First-principles data

[DFT-PBE] Sc3InAlN5(1 1 0) surface (I4mm), 8.9 Å thin film: conduction band minimum below the vacuum level = 3.0 eV
[DFT-PBE] Sr2TiNbO6 (P4/mmm): near-Fermi-level density of states (DOS, window half-width ≈ 0.4 eV) = 0.214 states/eV per atom
[SevenNet-0+D3(BJ) (machine-learned potential)] In2SeS (P-3m1), sheet, 1 layer: cleaving energy = 0.3 J/m2
[DFT (r2SCAN)] ReFe3, (0001) surface slab, thickness ≈ 10 Å, indexed as {0001} in the underlying hexagonal cell, Os substituted for the outermost Fe (remark: doubtful): vacuum work function = 5.4 eV
[DFT (r2SCAN)] anti-CdI2-type Ti2O(10-10) surface (P-3m1), 12.9 Å thin film: surface energy = 3.0 J/m2
[DFT-PBEsol] Cr, (111) surface slab, approximately 7 Å thick: vacuum work function = 4.3 eV
[revPBE] beta-Co(0 0 1) surface, 8.7 Å thin film (remark: doubtful: it includes the strain energy of another functional's geometry): surface energy = 2.6 J/m2; vs expt.: Co (Fm-3m): mean surface energy 2.282 J/m² (high temperature, near melting point)
[DFT-PBE] Al4P2AsSb (R3m), substitutional Si impurity at the Sb site, 1-in-4 replacement (remark: doubtful: the moment doesn't fit the electron count, so bands are partly filled on this k-mesh): calculated energy of the lowest unoccupied state relative to the highest occupied state = 0.000 eV
[DFT-PBE] MgZn2O3 (Cm), neutral Zn vacancy (site 2 of 4), supercell of 36 atoms: net spin magnetization integrated over the cell = 1.999 μ_B, largest atomic spin magnetic moment = 0.248 μ_B
[MACE-MPA-0 (machine-learned potential)] Nb2WCN2 (P3m1): atomic volume = 11 Å³/atom
[DFT (r2SCAN)] Fe5Co(0 1 0) surface (Cmmm), 8.0 Å thin film: near-Fermi-level density of states (DOS, window half-width ≈ 0.2 eV) = 0.733 states/eV per atom, spin polarization around the Fermi energy = -67.12 %, largest atomic spin magnetic moment = 3.003 μ_B
[revPBE] ZnGeN2(11-20) surface (P3m1), 9.6 Å thin film: ionization potential (IP) = 5.0 eV